DFT results

Compound  Case  Functional  Remark  Result
amorphous In-Ga-Zn oxide (In:Ga:Zn = 1:1:2)  O atom (bonded to 1 In, 1 Ga and 1 Zn; 2.49 Å from the defect) at an O vacancy holding one H (charge +1; as H on metal; the missing O was bonded to 1 In, 1 Ga and 1 Zn; nearest metals Ga at 1.6 Å, In at 2.1 Å, Zn at 2.4 Å, Zn at 3.2 Å and Zn at 3.3 Å)  HSE06 on r2SCAN geometries  such values missed their lab check; a learned potential made the glass  ¹⁷O quadrupole coupling constant (C_Q) 5.82 MHz
a-In–Ga–Zn–O with cation ratio In:Ga:Zn = 10:1:1  O atom (bonded to 4 In; 2.99 Å from the defect) at an O vacancy (charge +2; the missing O was bonded to 3 In and 1 Zn; nearest metals In at 2.5 Å, In at 2.5 Å, In at 2.6 Å, Zn at 2.7 Å and In at 3.3 Å)  HSE06 on r2SCAN geometries  such values missed their lab check; a learned potential made the glass  ¹⁷O quadrupole coupling constant (C_Q) 2.17 MHz
amorphous In-Ga-Zn oxide (In:Ga:Zn = 1:4:1)  O atom (bonded to 1 In and 2 Ga; 3.36 Å from the defect) at an O vacancy (charge 0; the missing O was bonded to 1 In and 2 Ga; nearest metals Ga at 1.6 Å, Ga at 1.7 Å, In at 2.0 Å, Ga at 3.0 Å and Ga at 3.3 Å)  HSE06 on r2SCAN geometries  such values missed their lab check; a learned potential made the glass  ¹⁷O quadrupole coupling constant (C_Q) 4.19 MHz
a-In–Ga–Zn–O with cation ratio In:Ga:Zn = 2:2:1  O atom (bonded to 2 Ga and 1 Zn at 1.82 to 1.94 Å), defect-free, melt-quenched sample 7  r2SCAN meta-GGA  such values missed their lab check; a learned potential made the glass; the sign means little, as η is near 1  ¹⁷O quadrupole coupling constant (C_Q) 3.80 MHz; electric-field-gradient (EFG) asymmetry η 0.96
amorphous In-Ga-Zn oxide (In:Ga:Zn = 4:1:1)  O atom (neighbours In at 2.10 Å (which has 5 O), Zn at 2.15 Å (4 O), In at 2.15 Å (5 O), In at 2.19 Å (6 O); 2.65 Å from the defect) at an O vacancy holding one H (charge +1; as H on metal; the missing O was bonded to 3 In and 1 Ga; nearest metals In at 2.2 Å, In at 2.3 Å, Zn at 2.8 Å, In at 2.8 Å and Ga at 3.3 Å)  LAK on r2SCAN geometries  such values missed their lab check; a learned potential made the glass  ¹⁷O quadrupole coupling constant (C_Q) -2.38 MHz; electric-field-gradient (EFG) asymmetry η 0.44
amorphous In-Ga oxide (In:Ga = 1:1)  O atom (bonded to 3 In; 3.11 Å from the defect) at an O vacancy holding two H (charge 0; as two H on metals; the missing O was bonded to 2 In and 1 Ga; nearest metals Ga at 1.9 Å, In at 2.1 Å, In at 2.2 Å, Ga at 3.6 Å and In at 3.7 Å)  r2SCAN meta-GGA  such values missed their lab check; a learned potential made the glass  ¹⁷O quadrupole coupling constant (C_Q) 5.92 MHz; electric-field-gradient (EFG) asymmetry η 0.41
a-InGaZnO₄  O atom (bonded to 3 In and 1 Zn at 2.07 to 2.27 Å), defect-free, melt-quenched sample 8  r2SCAN with semicore states  such values missed their lab check; a learned potential made the glass  ¹⁷O quadrupole coupling constant (C_Q) 4.20 MHz
a-In–Ga–Zn–O with cation ratio In:Ga:Zn = 3:1:1  O atom (bonded to 2 In and 1 Ga; 3.55 Å from the defect) at an O vacancy (charge +2; the missing O was bonded to 2 In and 1 Zn; nearest metals In at 2.6 Å, In at 2.6 Å, Zn at 2.9 Å, Ga at 3.1 Å and In at 3.5 Å)  HSE06 on r2SCAN geometries  such values missed their lab check; a learned potential made the glass; includes a lasting rearrangement of the glass  ¹⁷O quadrupole coupling constant (C_Q) 5.78 MHz